At the RPBE//r2SCAN+rVV10 level, the etch step (*CH2)Si(CH3)3 + HF(g) → *CH3 + SiF(CH3)3(g) (HF breaking the last Si-C back bond) on (101) surface of α-cristobalite SiO2 with a single-silanol density of 4.9 nm⁻² (1.63 nm² cell) (remark: not checked against measurements) shows an adsorption energy before reaction (negative if bound) of -0.44 eV, a reaction energy (from the separated reactants to the separated products) of -1.71 eV, a reaction energy (from the separated reactants to the separated products, at the best site found) of -1.73 eV, a reaction energy (from the separated reactants to the adsorbed products, before desorption) of -1.63 eV and a desorption energy of the gaseous product of -0.08 eV. At the HSE06-D3(BJ)//r2SCAN+rVV10 with a ωB97M-V cluster correction level, the etch step (*Si)SiI3 + HF(g) → *SiH + SiI3F(g) (HF breaking the last Si-Si back bond) on hydrogen-terminated silicon (111) with one Si-H bond per top-layer atom (1.15 nm² cell) (remark: not checked against measurements) shows an adsorption energy before reaction (negative if bound) of -0.18 eV, a reaction energy (from the separated reactants to the separated products) of -0.64 eV, a reaction energy (from the separated reactants to the adsorbed products, before desorption) of -1.13 eV and a desorption energy of the gaseous product of 0.49 eV. According to HSE06-D3(BJ)//r2SCAN+rVV10 with a ωB97M-V cluster correction, the etch step (*Ge)GeBr3 + HCl(g) → *GeH + GeBr3Cl(g) (HCl breaking the last Ge-Ge back bond; once the site has reacted with 2 Br2) on bromine-passivated Ge(100)-2×1 surface with one bromine atom on each dimer atom (1.28 nm² cell) (remark: not checked against measurements; includes the strain of a crowded layer) has an adsorption energy before reaction (negative if bound) of -0.18 eV.